Simulation summary

compound & system & method & remark & shortest Si–N bond length [Å] & length of the longest silicon–nitrogen bond [Å] \\
\hline
β-Si3N4 (0001) surface without adsorbates & surface Si atom (bonded to 3 N; level with the adsorbate-free surface's top heavy atom) beside adsorbed atomic O, coverage = 0.67/nm2 & r²SCAN+rVV10 & the surface is metastable, as it has a lower form; a bond of the surface opens & 1.59 & 1.75 \\